Computed values

Task: estimate the HSE03 result for GeBiSb3Se7 (space group P3m1) (remark: doubtful: the step to a band edge, which was taken from another method's bands, may not hold here).
Answer: calculated band gap 0.4 eV

Q: What does PBE+D3(BJ) give for trigonal VPtS$_2$Se$_2$ (space group P$\bar{3}$m1) (+0.8% biaxial strain in the (0001) plane)?
A: The strain normal to the (0001) plane is -1.127 %.

Q: What does GGA-PBEsol give for orthorhombic WMoRu$_2$Co$_4$ (space group Amm2) (+3% biaxial strain in the (001) plane)?
A: The density of states within about 0.2 eV of the Fermi level is 0.906 states/eV per atom, the energy relative to the unstrained cell is 38.66 meV/atom and the mean in-plane stress, positive in tension is 16.32 GPa.

Q: What does LAK give for HfTa2TiO8 (space group Pm) (at 8 GPa)?
A: The magnetic moment is 0.1 μB per atom.

Task: estimate the Stillinger-Weber (force field) result for tetragonal Hg$_2$SeTe (space group P$\bar{4}$m2).
Answer: volume 31 Å³ per atom

Q: What does PET-OMat-S (machine-learned potential) give for rhombohedral TiCrCN (space group R3m) (remark: not the ground state)?
A: The elastic constant C44 is 84.28 GPa, the Poisson's ratio (Hill average) is 0.291, the longitudinal speed of sound in a polycrystal is 8.015 km/s, the transverse speed of sound in a polycrystal is 4.352 km/s and the elastic Debye temperature is 684.8 K.

Task: estimate the MACE-MPA-0+D3(BJ) (machine-learned potential) result for cubic Mg$_4$GeSiO$_8$ (space group F$\bar{4}$3m) (on the lattice of Mg4SnSiO8).
Answer: bulk modulus 130 GPa

Task: estimate the AM05 result for monoclinic Na$_2$PNO$_6$ (space group Pm).
Answer: electron effective mass 1.04 electron masses